Simulation summary

LDA on r2SCAN+rVV10 geometries gives an isolated slab with 8 metal-atom layers built from bulk P21/c HfO2 in the (-101) orientation (εxx = εyy = -3%, clean slab) (remark: not checked against measurements) a surface energy σ (mean of both faces, relative to the equally strained crystal) of 1.71 J/m², an energy difference ΔE relative to the undeformed monoclinic (P21/c) bulk crystal of 469.1 meV per cation, an E_rel of the parent bulk at equal strain (ref. unstrained bulk m-phase, P21/c) of 34.8 meV per cation and a magnitude of the vacuum-level step across the film of 0.00 eV.
LDA on r2SCAN+rVV10 geometries gives an isolated slab with 6 metal-atom layers built from bulk P21/c Hf0.5Zr0.5O2 in the (001) orientation (alternating Hf/Zr layers, coverage of 2 HCl per 27 Å² surface cell on each side) (remark: not checked against measurements) a surface energy σ (mean of both faces, relative to the crystal and free HCl at 0 K) of -0.41 J/m², a relative energy (references: bulk monoclinic P21/c and free HCl, 0 K) of -112.1 meV per cation, a parent bulk phase energy with the monoclinic (P21/c) bulk set to zero of 0.3 meV per cation and an integral adsorption energy per HCl, starting from the uncovered film (negative for exothermic uptake) of -1.919 eV.
LDA on r2SCAN+rVV10 geometries predicts that an isolated slab with 6 metal-atom layers built from bulk P21/c ZrO2 in the (100) orientation (εxx = εyy = -1.5%, clean slab) (remark: not checked against measurements) has a surface energy σ (mean of both faces, relative to the equally strained crystal) of 1.87 J/m², an energy difference ΔE relative to the undeformed monoclinic (P21/c) bulk crystal of 520.5 meV per cation, an E_rel of the parent bulk at equal strain (ref. unstrained bulk m-phase, P21/c) of -3.2 meV per cation and a magnitude of the vacuum-level step across the film of 0.00 eV.